DFT results

Calculations on substitutional N on the O site (N_O) (next to 1 Mg, 2 Sn and 1 Zn) in MgZn3Sn2O8 in #12 (1 in 16) with r2SCAN+D3(BJ) yield a total spin magnetic moment of the cell of 1 μB and a maximum site-projected spin moment of 0.672 μB.
Calculations on Ag substituting for Pt in L11 PtCu in R-3m (1 in 16) with r²SCAN yield a N(E) within ~0.4 eV of E_F of 0.460 states/eV per atom.
Calculations on the (11-20) facet of CaMg2AsSb in #156 (6.7 Å film) with LDA (remark: doubtful: it includes the strain energy of another functional's geometry) yield an E_surf of 0.9 J/m2.
With GGA-PBEsol, we obtain for substitutional La on the Ti site (La_Ti) in anatase TiO2 (1 in 10) a total spin magnetic moment of the cell of 1 μB and a maximum site-projected spin moment of 0.168 μB.
Calculations on substitutional Rh on the Ir site (Rh_Ir) (site 1 of 3) in MgSc6Ir5 in #12 (1 in 10) with MACE-MPA-0 (machine-learned potential) yield a substitution energy E_sub of 0.1 eV.
Calculations on the (100) surface of YAuCuSi2 in I-4m2 (6.1 Å film) with HSE (remark: doubtful: it includes the strain energy of another functional's geometry) yield an E_surf of 1.5 J/m2.
Calculations on substitutional Sr on the Na site (Sr_Na) in NaBaAgSnSe4 in #82 (1 in 4) with HSE (remark: doubtful: it includes the strain energy of another functional's geometry) yield a substitution energy E_sub of -0.4 eV.
Calculations on substitutional W on the Sc site (W_Sc) in NiAs-type ScTe (25% W) with GGA-PBEsol yield a N(E) within ~0.4 eV of E_F of 0.804 states/eV per atom.
With r²SCAN, we obtain for a neutral interstitial N atom (N_i) in Y4PdGa12 in #229 (34-atom cell) a N(E) within ~0.4 eV of E_F of 0.256 states/eV per atom.
With r²SCAN, we obtain for YLu2TaO7 in Cmcm a cell length a of 7.335 Å, a lattice constant b of 10.34 Å and a cell length c of 7.399 Å.
With r²SCAN, we obtain for the (100) surface of Fe3Ni in Immm (8.6 Å film) (remark: doubtful: it includes the strain energy of another functional's geometry) an E_surf of 2.4 J/m2.
Calculations on substitutional Sn on the C site (Sn_C) (site 3 of 3) in 6H-SiC in #186 (1 in 24) with r²SCAN (remark: doubtful: the cell, or its vacuum, may be too small for this result) yield a calculated max. energy gap near E_F of 0.290 eV and a calculated energy of the lowest unoccupied state relative to the highest occupied state of 0.000 eV. Measurements on undoped SiC (6H, P63mc) find a band gap of 3.0 eV (298 K).
With WC, we obtain for the (10-10) facet of Ti3Co2Cu3 in #189 (16.8 Å film) an E_vac − E_F of 3.6 eV.
With r2SCAN+D3(BJ), we obtain for the (100) facet of Ag2CuSnSe4 in #82 (8.8 Å film) a calculated E_g of 0.0 eV.
With HSEsol, we obtain for the (100) surface of LiGdO2 in Pnma (11.3 Å film) a net magnetic moment μ of 1.8 μ_B/atom.
Calculations on a neutral Mg vacancy defect (Vac_Mg) in KMgCuS2 in #13 (40-atom cell) with r²SCAN yield an average nearest-neighbor outward relaxation at the defect site of 0.334 Å and a largest displacement of a host atom of 0.843 Å.
With HSE, we obtain for MgHfCuZn in #216 a N(E) within ~0.4 eV of E_F of 0.297 states/eV per atom.
Calculations on the (010) facet of YAsS in #62 (7.5 Å film) with GGA-PBEsol yield a nearest-neighbor distance averaged over all atoms of 2.592 Å, a film thickness (nucleus to nucleus) of 6.200 Å and a shortest interatomic distance d_min of 2.549 Å.
Calculations on NaAlSe2 in #122 with evGW0@r2SCAN yield a calculated minimum vertical band gap of 4.473 eV.
With GGA-PBEsol, we obtain for the (001) facet of VMo4 in #12 (10.7 Å film) an E_vac − E_F of 4.0 eV.
With r²SCAN, we obtain for La2Bi2O4TeSe in Pm an effective mass of electrons of 1.24 m₀.
With GGA-PBEsol, we obtain for the (010) facet of WRh5 in #38 (5.4 Å film) an E_surf of 3.1 J/m2.
With r2SCAN-L, we obtain for Al3GaS4Se2 in #8 a ΔH_f of -1.0 eV/atom.
Calculations on a neutral As-on-Sb antisite defect (As_Sb) (next to 4 Al) in InAl3AsSb3 in #6 (32-atom cell) with HSE yield a calculated max. energy gap near E_F of 0.804 eV and a calculated energy of the lowest unoccupied state relative to the highest occupied state of 0.804 eV.